Simulation summary

## ZrHfPb₂O₆ [R3m, #160], neutral hydrogen at an interstitial site (Hᵢ), 30-atom cell
GGA-PBEsol results
largest displacement magnitude among host-lattice atoms: 0.209 Å